Mg-Ti-Au-Ag compound MgTiAuAg [#216], nickel-on-silver substitution (NiAg), 1 in every 8 substituted; HSE06; substitution energy -0.26 eV
Sc-Zn-In compound ScZnIn [#157], magnesium-on-zinc substitution (MgZn) (next to 3 In and 6 Sc), 1 in every 9 substituted; optPBE-vdW (remark: doubtful: it includes the strain energy of another functional's geometry); substitution energy 0.45 eV
YSeO3F [#14], hydrogen-on-oxygen substitution (HO) (3-fold site), 1 in every 12 substituted; PBEsol; substitution energy 4.36 eV
L21 TaCo2Al, iron-on-aluminum substitution (FeAl), 1 in every 8 substituted; PBEsol; substitution energy 1.84 eV
palladium indium sulfide Pd3In2S2 [#166], selenium-on-sulfur substitution (SeS), 1 in every 8 substituted; HSE06; substitution energy 0.06 eV
Ni-Ga-Al compound NiGa4Al [#140], indium-on-gallium substitution (InGa), 1 in every 16 substituted; r²SCAN; substitution energy 0.41 eV
calcium indium aluminum fluoride CaInAlF6 [#149], lanthanum-on-calcium substitution (LaCa), 1 in every 6 substituted; r²SCAN; substitution energy 1.36 eV
Ga3NAs2 [#20], lead-on-gallium substitution (PbGa) (next to 2 N), 1 in every 12 substituted; HSE06; substitution energy 2.34 eV
NbPd14Ag [P4/mmm], Fe substituting for Pd (site 1 of 5), 1 in 28; r²SCAN; substitution energy -0.56 eV
Cd2STe [#156], arsenic-on-sulfur substitution (AsS) (site 2 of 3), 1 in every 9 substituted; PET-MAD-S 1.6 (machine-learned potential); substitution energy 1.54 eV
D88 pentatitanium trisilicide, tungsten-on-titanium substitution (WTi) (8-fold site), 1 in every 20 substituted; PET-OMAD-S (machine-learned potential); substitution energy 0.59 eV
Sc-Ta-Ru-Ir compound ScTaRuIr [#216], molybdenum-on-tantalum substitution (MoTa), 1 in every 8 substituted; AM05 (remark: doubtful: it includes the strain energy of another functional's geometry); substitution energy 1.38 eV
Y2Au3Ga4Al [C222], Hf substituting for Y, 1 in 6; HSE06 (remark: doubtful: it includes the strain energy of another functional's geometry); substitution energy 1.84 eV
B2 VRu [Pm-3m], Pt substituting for V, 1 in 16; r2SCAN+rVV10; substitution energy -0.42 eV
HfGe4SiN8 [#160], carbon-on-nitrogen substitution (CN) (next to 1 Si), 1 in every 32 substituted; vdW-DF2 (remark: doubtful: it includes the strain energy of another functional's geometry); substitution energy 2.72 eV
Sn7Ge2Si5 [Imm2], Al substituting for Sn (site 6 of 7), 1 in 14; HSE06 (remark: doubtful: it includes the strain energy of another functional's geometry); substitution energy 0.00 eV
La-Pd-Zn-Al compound LaPd4ZnAl2 [#166], gallium-on-zinc substitution (GaZn), 1 in every 4 substituted; r²SCAN; substitution energy -0.08 eV
Pt-Au-Cu-In compound PtAuCuIn [#119], manganese-on-platinum substitution (MnPt), 1 in every 8 substituted; r²SCAN; substitution energy 0.72 eV
zirconium tantalum silicide ZrTa2Si2 [#127], titanium-on-zirconium substitution (TiZr), 1 in every 6 substituted; HSE06 (remark: doubtful: it includes the strain energy of another functional's geometry); substitution energy -0.04 eV
Ga2AsSb [P3m1], Ge substituting for Ga (next to 4 Sb), 1 in 16; SG4 (remark: doubtful); substitution energy 0.78 eV
nickel titanium trioxide [#161], fluorine-on-oxygen substitution (FO), 1 in every 24 substituted; r2SCAN+rVV10 (remark: not the ground state; doubtful: it includes the strain energy of another functional's geometry); substitution energy 0.37 eV
thorium indium lead telluride ThIn2PbTe4 [#10], thallium-on-indium substitution (TlIn) (site 1 of 2), 1 in every 8 substituted; MACE-MPA-0 (machine-learned potential); substitution energy -0.36 eV
Co-Ga compound Co7Ga [#225], lead-on-gallium substitution (PbGa), 1 in every 4 substituted; PBEsol; substitution energy 2.65 eV
titanium tungsten molybdenum telluride Ti2WMoTe8 [#25], chromium-on-molybdenum substitution (CrMo), 1 in every 4 substituted; r2SCAN+rVV10 (remark: doubtful: it includes the strain energy of another functional's geometry); substitution energy -0.19 eV